When CaPt3O6 (Cmmm) is calculated with r2SCAN, the enthalpy of formation is -1.24 eV atom⁻¹.
When BaBi2O6 (P-31m) is calculated with r2SCAN, the mass density is 6.88 g cm⁻³, the energy relative to competing phases is -10 meV/atom and the atomisation energy per atom is 4.12 eV atom⁻¹.
When a neutral O vacancy in Pb2Pa2O7 (Cmmm) is calculated with r2SCAN, the M_tot(with vacancy) − M_tot(pristine) is 0.00 μ_B.
When TlLaTe4 (P4/nbm) is calculated with r2SCAN, the bulk elastic modulus is 30 GPa.
We ran r2SCAN+rVV10 on a (10-10)-oriented NiAs-type titanium monoarsenide surface and found that its γ_surf is 1.51 J/m^2.
When Mg4TeSe3 (P-43m) is calculated with HSE06, the calculated band gap is 3.02 eV.
We ran r2SCAN on the (100) surface of IrO2 (P42/mnm) and found that its γ_surf is 2.39 J/m^2.
We ran r2SCAN on Cu16CdFe7Sn8Se32 (I-42m) and found that its average sound velocity v_m is 2.30 km/s, its maximum sound velocity over all directions is 4.43 km/s, its lowest elastic wave velocity along any direction is 1.55 km/s, its characteristic acoustic impedance of the polycrystalline material is 23.1 MRayl and its amorphous limit of the lattice thermal conductivity at 300 K from the Cahill model is 0.54 W m-1 K-1.
We ran PBEsol on CuCoO2 (P6_3/mmc) and found that its net magnetization is 0.00 μ_B/atom.
We ran r2SCAN+rVV10 on Sr4Mg3Al5 (P6_3/mmc) and found that its net magnetization is 0.00 μ_B/atom.
When a (1 0 0)-oriented surface of NiNb2O6 (nickel(II) niobate) (P4_2/mnm) is calculated with r2SCAN+U+rVV10, the γ_surf is 1.34 J/m^2.
When PbMg7Hg4Zn4S16 (I-4) (nonmagnetic calculation) is calculated with r2SCANh, the mass density is 4.38 g cm⁻³.
When ZnMnTe2 (R3m) is calculated with r2SCAN+rVV10, the average volume per atom is 29.5 Å³ per atom.
When TiCu3 (Pmmn) is calculated with r2SCAN, the Wulff shape elongation is 1.04, the equilibrium crystal shape (ECS) flatness is 1.05, the area fraction of the dominant facet family in the Wulff shape is 29 %, the average surface energy of the equilibrium crystal shape is 1.974 J/m^2, the formation energy of a 5-nanometer particle is 0.097 eV atom⁻¹ and the sphericity of the Wulff shape is 0.95.
We ran the study of a defect (r2SCAN, along one configuration coordinate) on Na_Cd in Cd4ZnS5 (R3m) and found that its full width at half-maximum (FWHM) of the defect-related PL band at 300 K is 0.27 eV and its HR factor of the defect is 9.6.
When S_i in Sn2Te5 (C2/m) is calculated with the study of a defect (r2SCAN+rVV10, against HSE06's band edges), the ΔH_f of the defect at E_F = E_VBM + E_g/2 in its most favorable growth limit is 1.17 eV and the formation energy of the interstitial with the Fermi level at midgap, referenced to the pure element is 0.68 eV.